First-principles data

| compound | symmetry | functional | remark | result |
|---|---|---|---|---|
| Ca5Cl5Ga | C2/m | r2SCAN+rVV10 shifted to the HSE06 gap | - | refractive index extrapolated to infinite wavelength 2.56; ion-clamped dielectric constant 6.55; refractive index at a wavelength of 589 nm 2.57; Δn (long-wavelength limit) 0.120; birefringence value (Δn) at λ = 589 nm 0.303; photon energy hν at the 1 per micron onset of direct absorption 1.23 eV |
| Ba2Tb2Co4O11 | P2 | hybrid DFT (HSE06) | 4f moments left out | magnitude of the largest Co magnetic moment within atomic spheres 2.74 μ_B; magnitude of the largest O magnetic moment within atomic spheres 0.13 μ_B |
| Mg5Rh2 | P63/mmc | DFT (r2SCAN) | - | bulk elastic modulus 77 GPa |
| PSTe2Y4 | P2/m | r2SCAN+rVV10 | - | average Bader volume of Y 16.1 Å³; average Bader volume of P 31.1 Å³; average Bader volume of Te 39.0 Å³; average Bader volume of S 28.3 Å³ |
| AgZrTeO6 | C2/c | DFT (r2SCAN) | - | C46 1.2 GPa |
| Al4GaPt3Sr2 | P-4m2 | DFT (r2SCAN) | - | reflectance (λ = 450 nm) 63 %; reflectance (λ = 550 nm) 71 %; reflectance (λ = 633 nm) 69 %; reflectance (λ = 650 nm) 67 % |
| CrFe12Ge3 | Pm-3m | DFT (r2SCAN) | - | imaginary part of the interband dielectric function at 3 eV 13; imaginary part of the interband dielectric function at 5 eV 8.2 |
| PrRh2Si2 | I4/mmm | DFT (r2SCAN) | - | T_lum (film thickness 10 nm) 35 %; spectral width of the hyperbolic regime 0.00 eV; avg. Im ε_inter for λ from 800 to 2500 nm 32 |
| Hf3Mn | Immm | DFT (r2SCAN) | - | L* (CIELAB colour) 77; a* value 1; b* value 0.00; chroma (C*_ab) 1 |
| BiNTi6 | R-3m | DFT (r2SCAN) | - | 3d-projected electron count per Ti site in the occupied bands 2.9; occupied Ti 3d band center relative to the Fermi level -1.52 eV; 6s-projected electron count per Bi site in the occupied bands 1.6; occupied Bi 6s band center relative to the Fermi level -12.33 eV; 6p-projected electron count per Bi site in the occupied bands 3.8; occupied Bi 6p band center relative to the Fermi level -4.10 eV |
| zinc iron oxide (ZnFe2O4) | P3m1 | r2SCAN+U | - | hole effective mass in the ab plane 4.2 m_e |
| Ca4P | Pm-3m | r2SCAN+rVV10 | - | plasma frequency 1.50 eV; √⟨v_F²⟩ 2.25 ×10⁵ m/s; ρ_0λ product 59.6 ×10⁻¹⁶ Ω m²; spin polarization P of the electric current -54 % |